Computed values

Formula; Symmetry; Case; Method; Result
Ti8CN3; P2/m; +4.5% uniaxial strain along [010]; r2SCAN; "density of states within about 0.4 eV of the Fermi level 0.539 states/eV per atom; energy relative to the unstrained cell 27.97 meV/atom; uniaxial stress, positive in tension 15.47 GPa"
Ag₂AlLi; No. 225; -; PBEsol; "elastic constant C44 63.53 GPa; Poisson's ratio (Hill average) 0.312; longitudinal speed of sound in a polycrystal 4.481 km/s; transverse speed of sound in a polycrystal 2.343 km/s; elastic Debye temperature 314.6 K"
CoNiSi₄; No. 12; ε_biax = +1.5% in the (001) plane; PBEsol; "longest distance from Si to its first shell of neighbours 2.726 Å; strain normal to the (001) plane -1.478 %"
CuF₃P₃Ta₂; No. 8; -; LDA; formation energy -1.22 eV per atom
HgPbSe₂; No. 160; at the lattice parameters of PbHgTe₂; HSE06@PBE; theoretical band gap 0.41 eV
MoO₆Se; No. 123; -; r2SCAN; density of states within about 0.2 eV of the Fermi level 0.467 states/eV per atom
Co₂Si₂TaTi; No. 31; +1.5% axial strain in the [001] direction; AM05; density of states within about 0.4 eV of the Fermi level 0.646 states/eV per atom
AgCu2Al; R3m; -; EAM (force field); "elastic constant C44 30.17 GPa; Poisson's ratio (Hill average) 0.375; longitudinal speed of sound in a polycrystal 4.598 km/s; transverse speed of sound in a polycrystal 2.055 km/s; elastic Debye temperature 282.3 K"
β′-RuTa; -; -; r2SCAN; "density of states within about 0.2 eV of the Fermi level 0.912 states/eV per atom; mean Fermi velocity 5.144 10⁵ m/s"
HfO₈Ta₂Ti; No. 71; -; r2SCAN; "density of states within about 0.4 eV of the Fermi level 0.344 states/eV per atom; spin polarisation near the Fermi level 56.24 %; largest spin moment on one atom 0.797 μB"
Ag2In2Si; Cm; at 16 GPa; LDA; density of states within about 0.2 eV of the Fermi level 0.332 states/eV per atom
HfN₂Ti; No. 123; -; RPBE; "density of states within about 0.2 eV of the Fermi level 0.438 states/eV per atom; mean Fermi velocity 6.940 10⁵ m/s"